DFT results

formula; space group; system; method; remark; result
6H-Ta2Ba4O9; P6_3/m, No. 176; -1.2% uniaxial deformation along [1-100]; PET-MAD-S 1.6 (machine-learned potential); -; "total energy per atom referenced to zero strain 0.730 meV atom⁻¹; uniaxial stress (tension positive) -1.131 GPa"
Au2AgIn2Sn; R3m; -3.6% biaxial strain in the (0001) plane, other dimensions held; r2SCAN; doubtful; total energy per atom referenced to zero strain 34.55 meV atom⁻¹
SrHOCl; P63mc; +0.75% biaxial strain in the (11-20) plane; MS-PBEl; -; "total energy per atom referenced to zero strain 0.228 meV atom⁻¹; average in-plane stress (σxx + σyy)/2 (tensile > 0) 0.417 GPa"
Heusler-type Mn3Si; -; +0.5% uniaxial deformation along [111]; MACE-MPA-0 (machine-learned potential); -; "total energy per atom referenced to zero strain 0.246 meV atom⁻¹; uniaxial stress (tension positive) 1.447 GPa"
orthorhombic HfBa2OS3; Immm, No. 71; (001) biaxial strain, ε∥ = +1%, ε⊥ = 0; vdW-DF-cx; -; "total energy per atom referenced to zero strain 3.198 meV atom⁻¹; average in-plane stress (σxx + σyy)/2 (tensile > 0) 2.082 GPa"
rhombohedral Cr6Fe7; R-3m, No. 166; +1% equibiaxial strain in (0001); SevenNet-0 (machine-learned potential); -; "total energy per atom referenced to zero strain 2.328 meV atom⁻¹; average in-plane stress (σxx + σyy)/2 (tensile > 0) 3.204 GPa"
tetragonal La2YbO4I; P4/mmm, No. 123; (001) biaxial strain, ε∥ = +3%, ε⊥ = 0; PET-OMat-S (machine-learned potential); -; "total energy per atom referenced to zero strain 20.96 meV atom⁻¹; average in-plane stress (σxx + σyy)/2 (tensile > 0) 5.367 GPa"
tetragonal RuIr5Ta2Ge4; I4/mmm, No. 139; +2.4% equibiaxial strain in (001); r2SCAN; doubtful; total energy per atom referenced to zero strain 21.67 meV atom⁻¹